Ge(100)-(2×1) with two H per dimer, one on each dimer atom, reaction BuSH → SBu* + H* (by S-H scission; BuSH = butanethiol), slab cell with a surface area of 1.28 nm²
functional: ωB97M-V//r²SCAN+rVV10
remark: not checked against measurements
ΔE_rxn (separated reactants → adsorbed products): -0.53 eV

decomposition of adsorbed Al(CH3CH(CH2)CH3)3Cl to adsorbed Al(CH3CH(CH2)CH3)3 and an adsorbed Cl atom on the Al-terminated (001) surface of θ-CuAl2
functional: rev-vdW-DF2
remark: this method puts whole depositions too far uphill
ΔEr (each adsorbed species calculated separately): 0.08 eV

Ru(CH3)Cl(CO)3* + H* → RuCl(CO)3* + CH4* step on the (0001) surface of Ru
functional: rev-vdW-DF2
remark: this method puts whole depositions too far uphill
ΔEr (each adsorbed species calculated separately): -0.32 eV

elementary step MoOI* + * → MoO* + I* on Mo3Si(110) with Si termination
functional: r²SCAN+rVV10//rev-vdW-DF2
remark: this method puts whole depositions too far uphill
ΔEr (each adsorbed species calculated separately): 0.69 eV

bare Mo(110) slab, reaction Ta(NMe2)5 → Ta(NMe2)4* + NMe2* (Ta(NMe2)5 = pentakis(dimethylamido)tantalum), slab cell with a surface area of 1.12 nm²
functional: rev-vdW-DF2//r²SCAN+rVV10
remark: not checked against measurements
reaction energy with the products still adsorbed and the surface annealed, referenced to the separated reactants: -2.87 eV

reaction Cu(cod)* + O* → Cu(cyclo[CH2CH2CHCHCH2CHCHCH])* + OH* on Cu(111), cod: 1,5-cyclooctadiene
functional: rev-vdW-DF2
remark: this method puts whole depositions too far uphill
ΔEr (each adsorbed species calculated separately): 0.30 eV

amorphous SiBCN with 8% H (modelled as Si28B24N54C8H10), reaction B-N + NH3 → B-NH2 + H-N of one molecule with one B-N bond, at one 1.45 Å bond picked as typical, with the attacked B bonded to 2 N and 1 C, and the leaving N to 1 B and 2 Si at angles of 104° and 116° to the bond
functional: r²SCAN on r²SCAN+rVV10 geometries
remark: the same calculation in r2SCAN+rVV10 missed its lab check on reaction energies; the glass is a bond-switching model; other bonds change too; this glass's gap and easiest reactions may be those of defects; the attacked bond doesn't fully break
ΔrE relative to the infinitely separated molecule and glass, negative if exoergic: 0.48 eV

Ta(NH3)Cl2(ads) → Ta(NH2)Cl2(ads) + H(ads) on ε-TaN(10-11) (N termination)
functional: r²SCAN+rVV10//rev-vdW-DF2
remark: this method puts whole depositions too far uphill
ΔEr (each adsorbed species calculated separately): -1.47 eV

H transfer from adsorbed EtCpH to the Rh(111) surface to form adsorbed EtCp, EtCpH: 1-ethylcyclopentadiene
functional: optB88-vdW//rev-vdW-DF2
remark: not checked against measurements
ΔEr (each adsorbed species calculated separately): -0.53 eV

the reaction CH3CHCH2* → CH3CHCH* + H* on Al-terminated RuAl(100)
functional: RPBE//rev-vdW-DF2
remark: not checked against measurements
ΔEr (each adsorbed species calculated separately): 0.24 eV

amorphous Al2O3 with 7.2 OH per nm², reaction O-H* + Si(nPr)Cl3 → O-Si(nPr)Cl2* + HCl (Si(nPr)Cl3 = trichloro(propyl)silane), 1.11 nm² cell
functional: HSE06-D3(BJ)//r²SCAN+rVV10
remark: not checked against measurements; one patch of a glass that a learned potential made; other bonds change too; the slab has a lower form
ΔE_rxn (separated reactants → adsorbed products): -1.63 eV
overall reaction energy, separated reactants to separated products: -1.14 eV
ΔE_des (gaseous product): 0.49 eV

the reaction SiBrCH3* → SiCH3* + Br* on Si-terminated tetragonal MoSi2(112)
functional: RPBE//rev-vdW-DF2
remark: not checked against measurements; the surface itself rearranges
ΔEr (each adsorbed species calculated separately): -0.42 eV

cleavage of one Al–Cl bond of Al(acac)Cl2* to yield Al(acac)Cl* and Cl* on the Al/Ni-terminated (110) surface of NiAl, acac: acetylacetonate
functional: RPBE//rev-vdW-DF2
remark: this method puts whole depositions too far uphill
ΔEr (each adsorbed species calculated separately): -0.08 eV

the reaction SiBrI2* → SiBrI* + I* on Si-terminated C49-TiSi2(021) (axes a < c < b)
functional: r²SCAN+rVV10//rev-vdW-DF2
remark: not checked against measurements; the surface itself rearranges; an adsorbate has partly split
ΔEr (each adsorbed species calculated separately): -0.64 eV

OH-terminated α-cristobalite SiO2(101) (single silanols, 4.9 OH/nm²), reaction BuSH → SBu* + H* (by S-H scission, opening one of the surface's Si-O bonds; BuSH = butanethiol), slab cell with a surface area of 1.63 nm²
functional: optB88-vdW//r²SCAN+rVV10
remark: not checked against measurements
ΔE_rxn (separated reactants → adsorbed products): 0.87 eV

clean (010)-oriented α-MoO3 slab, ligand transfer O* + SOCl2 → O-SOCl* + Cl*, which hands Cl to a top Mo atom (originally bonded to 6 O), A = 1.29 nm² per surface cell
functional: rev-vdW-DF2//r²SCAN+rVV10
remark: not checked against measurements; the ligand ends on another atom; the slab may be too thin
lowest reaction energy found among the sites, separated reactants to product: 0.63 eV